{"compound": "orthorhombic SnZn2Ir2RhY3", "space_group": "Amm2", "method": "r2SCAN", "formation energy per atom [eV per atom]": -0.77}
{"compound": "triclinic AuBiGd2O6", "space_group": "P-1", "method": "r2SCAN", "formation energy per atom [eV per atom]": -2.25}
{"compound": "monoclinic YGd2Te4", "space_group": "P2/m", "method": "r²SCAN+rVV10", "formation energy per atom [eV per atom]": -1.66}
{"compound": "hexagonal ordered W0.5Mo0.5Te1.5Se0.5", "space_group": "P-6m2", "method": "r²SCAN+rVV10", "formation energy per atom [eV per atom]": -0.28}
{"compound": "MgBeB14", "space_group": "Imma", "method": "r2SCAN", "formation energy per atom [eV per atom]": -0.15}
{"compound": "monoclinic PaTl2LiSe4", "space_group": "P2/m", "method": "r²SCAN+rVV10", "formation energy per atom [eV per atom]": -1.13}
{"compound": "tetragonal Cu2Pd5Th", "space_group": "I4/mmm", "method": "r2SCAN", "formation energy per atom [eV per atom]": -0.56}
{"compound": "Eu3Cu2Zn2P4", "space_group": "P-3m1", "method": "r2SCAN", "formation energy per atom [eV per atom]": -0.95}
{"compound": "tetragonal Pd2MgLa3", "space_group": "P4/mmm", "method": "r2SCAN", "formation energy per atom [eV per atom]": -0.53}
{"compound": "trigonal Al5Mo", "space_group": "P321", "method": "r2SCAN", "formation energy per atom [eV per atom]": -0.26}
{"compound": "La5Pt2", "space_group": "C2/c", "method": "r2SCAN", "formation energy per atom [eV per atom]": -0.79}
{"compound": "LaScAl6", "space_group": "P-6m2", "method": "r2SCAN", "formation energy per atom [eV per atom]": -0.38}
{"compound": "orthorhombic Au4Pd3Sc", "space_group": "Immm", "method": "r2SCAN", "formation energy per atom [eV per atom]": -0.48}
{"compound": "tetragonal InRuScY", "space_group": "P4mm", "method": "r2SCAN", "formation energy per atom [eV per atom]": -0.58}
{"compound": "tetragonal PtNi2CoN", "space_group": "P4/mmm", "method": "r2SCAN", "formation energy per atom [eV per atom]": -0.03}
{"compound": "triclinic ordered Mg2In2.5Ga0.5", "space_group": "P-1", "method": "r2SCAN", "formation energy per atom [eV per atom]": -0.09}